Computed values

We ran HSE06 hybrid DFT on Au on Zn's site in MgZnSe2 in P-4m2 (an ordered alloy, with the pure elements as reservoirs) (remark: not checked against measurements) and found that its energy of defect formation with the Fermi level at the gap centre is 2.38 eV, its favoured charge state with the Fermi energy at the middle of the band gap is -1 e, its defect formation energy ΔH_D,q (q = +1, E_F = E_V) is 2.52 eV, its defect formation energy ΔH_D,q (q = 0, E_F = E_V) is 2.81 eV and its defect formation energy ΔH_D,q (q = -1, E_F = E_V) is 3.85 eV. When an iodine-on-antimony substitution (I_Sb) in Al4Sb3As in P-43m (atomically ordered alloy, each species in equilibrium with its pure elemental phase) is calculated with r²SCAN+rVV10 with HSE06 band edges (remark: not checked against measurements), the energy of defect formation with the Fermi level at the gap centre is 1.23 eV and the favoured charge state with the Fermi energy at the middle of the band gap is 2 e. When a rhodium-on-aluminum substitution (Rh_Al) in InAl3As4 in P-43m (atomically ordered alloy, each species in equilibrium with its pure elemental phase) is calculated with rev-vdW-DF2 with HSE06 band edges (remark: not checked against measurements), the energy of defect formation with the Fermi level at the gap centre is 2.28 eV and the favoured charge state with the Fermi energy at the middle of the band gap is 0.00 e. When a silicon-on-phosphorus substitution (Si_P) in Ga3AlP4 in P-43m (atomically ordered alloy, each species in equilibrium with its pure elemental phase) is calculated with rev-vdW-DF2 with HSE06 band edges (remark: not checked against measurements), the energy of defect formation with the Fermi level at the gap centre is 1.54 eV and the favoured charge state with the Fermi energy at the middle of the band gap is -1 e. When a carbon-on-oxygen substitution (C_O) in α-niobium dioxide (16f site, CN = 3 (Nb), mean bond length 2.04 Å, with elemental-phase reservoirs) is calculated with rev-vdW-DF2 with HSE06 band edges (remark: a lower state may be missing; not checked against measurements), the energy of defect formation with the Fermi level at the gap centre is 5.65 eV and the favoured charge state with the Fermi energy at the middle of the band gap is 0.00 e. We ran HSE06 hybrid DFT on a germanium-on-aluminum substitution (Ge_Al) in GaAlSb2 in P-4m2 (atomically ordered alloy, each species in equilibrium with its pure elemental phase) (remark: not checked against measurements) and found that its energy of defect formation with the Fermi level at the gap centre is 1.04 eV, its favoured charge state with the Fermi energy at the middle of the band gap is 1 e and its defect formation energy ΔH_D,q (q = +1, E_F = E_V) is 0.49 eV. We ran r²SCAN with HSE06 band edges on a gadolinium-on-aluminum substitution (Gd_Al) in InAl3P4 in P-43m (atomically ordered alloy, each species in equilibrium with its pure elemental phase) (remark: not converged with the cell's size; the guest's 4f shell is frozen; not checked against measurements) and found that its energy of defect formation with the Fermi level at the gap centre is -0.16 eV and its favoured charge state with the Fermi energy at the middle of the band gap is 0.00 e. When a chromium-on-aluminum substitution (Cr_Al) in InAlP2 in P-4m2 (chemical potentials referenced to the elemental phases) is calculated with HSE06 hybrid DFT (remark: a hybrid suits this metal reservoir poorly; not checked against measurements), the energy of defect formation with the Fermi level at the gap centre is 1.45 eV, the favoured charge state with the Fermi energy at the middle of the band gap is -1 e, the defect formation energy ΔH_D,q (q = +1, E_F = E_V) is 1.55 eV, the defect formation energy ΔH_D,q (q = 0, E_F = E_V) is 1.70 eV, the defect formation energy ΔH_D,q (q = -1, E_F = E_V) is 2.58 eV and the defect formation energy ΔH_D,q (q = -2, E_F = E_V) is 4.83 eV. We ran HSE06 hybrid DFT on a tin-on-antimony substitution (Sn_Sb) in antimonselite (antimony selenide) (Wyckoff position 4c, 5-fold coordinated by Se, mean distance 2.84 Å, elemental reservoirs) (remark: not checked against measurements) and found that its energy of defect formation with the Fermi level at the gap centre is -0.11 eV, its favoured charge state with the Fermi energy at the middle of the band gap is -1 e, its defect formation energy ΔH_D,q (q = +1, E_F = E_V) is -0.38 eV and its defect formation energy ΔH_D,q (q = -1, E_F = E_V) is 0.61 eV. When a silicon-on-antimony substitution (Si_Sb) in Al2SbAs in P-4m2 (atomically ordered alloy, each species in equilibrium with its pure elemental phase) is calculated with r²SCAN+rVV10 with HSE06 band edges (remark: not checked against measurements), the energy of defect formation with the Fermi level at the gap centre is 1.08 eV and the favoured charge state with the Fermi energy at the middle of the band gap is -1 e. We ran rev-vdW-DF2 with HSE06 band edges on Ce on Al's site in YAG (Y3Al5O12) in Ia-3d (on the 16a site with 6 O neighbours at a mean 1.92 Å, with the pure elements as reservoirs) (remark: not converged with the cell's size; not checked against measurements) and found that its energy of defect formation with the Fermi level at the gap centre is 0.91 eV and its favoured charge state with the Fermi energy at the middle of the band gap is 1 e. We ran rev-vdW-DF2 with HSE06 band edges on a selenium-on-oxygen substitution (Se_O) in hexagonal germanium dioxide (chemical potentials referenced to the elemental phases) (remark: not checked against measurements) and found that its energy of defect formation with the Fermi level at the gap centre is 3.21 eV and its favoured charge state with the Fermi energy at the middle of the band gap is 0.00 e. When a hafnium-on-lead substitution (Hf_Pb) in rock-salt lead selenide (chemical potentials referenced to the elemental phases) is calculated with rev-vdW-DF2 with HSE06 band edges (remark: not checked against measurements), the energy of defect formation with the Fermi level at the gap centre is -1.93 eV and the favoured charge state with the Fermi energy at the middle of the band gap is 2 e. When a manganese-on-hafnium substitution (Mn_Hf) in HfZrO4 (HZO) in P-1 (atomically ordered alloy, each species in equilibrium with its pure elemental phase) is calculated with HSE06 hybrid DFT (remark: a hybrid suits this metal reservoir poorly; not checked against measurements), the energy of defect formation with the Fermi level at the gap centre is 5.88 eV, the favoured charge state with the Fermi energy at the middle of the band gap is -1 e, the defect formation energy ΔH_D,q (q = +3, E_F = E_V) is 4.79 eV, the defect formation energy ΔH_D,q (q = 0, E_F = E_V) is 6.72 eV, the defect formation energy ΔH_D,q (q = -1, E_F = E_V) is 8.60 eV and the defect formation energy ΔH_D,q (q = -2, E_F = E_V) is 11.40 eV. When an iodine-on-tellurium substitution (I_Te) in 2H-molybdenum ditelluride (chemical potentials referenced to the elemental phases) is calculated with HSE06 hybrid DFT (remark: not checked against measurements), the energy of defect formation with the Fermi level at the gap centre is 0.95 eV, the favoured charge state with the Fermi energy at the middle of the band gap is 1 e, the defect formation energy ΔH_D,q (q = +1, E_F = E_V) is 0.34 eV, the defect formation energy ΔH_D,q (q = 0, E_F = E_V) is 1.12 eV and the defect formation energy ΔH_D,q (q = -1, E_F = E_V) is 2.19 eV. We ran rev-vdW-DF2 with HSE06 band edges on iron in an interstitial position (Fe_i) in magnesium aluminate spinel (chemical potentials referenced to the elemental phases) (remark: a lower state may be missing; not checked against measurements) and found that its energy of defect formation with the Fermi level at the gap centre is 5.18 eV and its favoured charge state with the Fermi energy at the middle of the band gap is 2 e.